First-principles data

ZnGeO3 ilmenite
functional: DFT (PBEsol)
formation energy: -1.65 eV atom⁻¹

CoNiZnGe [No. 216]
functional: BEEF-vdW
remark: doubtful: it includes the strain energy of another functional's geometry
formation energy: -0.14 eV atom⁻¹

Zn7S4Se3 [No. 160]
functional: r2SCAN+D3(BJ)
formation energy: -0.93 eV atom⁻¹

HfSbSe4 [No. 12], two-dimensional crystal, 1 layer
functional: HSE06+D3(BJ)
remark: doubtful: it includes the strain energy of another functional's geometry
formation energy: -0.67 eV atom⁻¹